monoclinic KNa2TlI4 in #10 / r2SCAN+rVV10 / Na–I nearest-neighbor distance: 3.23 Å / K–I nearest-neighbor distance: 3.47 Å / Tl–I nearest-neighbor distance: 3.47 Å
hexagonal Cu2ZrIn in #194 / DFT (r2SCAN) / Cu–Cu nearest-neighbor distance: 2.46 Å / Cu–In nearest-neighbor distance: 2.65 Å / Cu–Zr nearest-neighbor distance: 2.79 Å